zinc-blende GaP [F-43m], Cd on Ga's site next to Zn on Ga's site, charge -1, spin 1/2, about Cs symmetry, nucleus: P with 2 Ga at 2.31 Å, 1 Zn at 2.36 Å and 1 Cd at 2.55 Å, with the most spin | r2SCAN on HSE06 geometries (remark: the isotropic part lacks core polarization) | ³¹P Fermi contact hyperfine constant 95.5 MHz | anisotropic part of the ³¹P hyperfine tensor, (A∥ − a_iso)/2 96.2 MHz